Compound  Case  Method  Local moment μ_Si (within atomic spheres, t = 3.71 fs) [μ_B]  Local moment μ_Si (within atomic spheres, t = 7.8 fs) [μ_B]  Local moment μ_Si (within atomic spheres, t = 11.4 fs) [μ_B]  Local moment μ_Si (within atomic spheres, t = 16.03 fs) [μ_B]  Local moment μ_Si (within atomic spheres, t = 21.25 fs) [μ_B]  Local moment μ_Si (within atomic spheres, t = 27.21 fs) [μ_B]
alpha-cristobalite SiO2 (101) (fluorine coverage: 4.9 atoms/nm²)  recoil ejection of Si from the surface, kick along the outward normal to the Si atom, which has 4 Si-O bonds to the surface and lies 2.44 Å below the highest atom, 1.63 nm² cell at 0 K, one trajectory after a recoil of 32.23 eV  r2SCAN molecular dynamics  0.00  0.18  0.30  0.12  0.02  0.04